Simulation summary

When KYC8O8 in P4/mcc is calculated with r²SCAN, the bulk modulus is 49 GPa.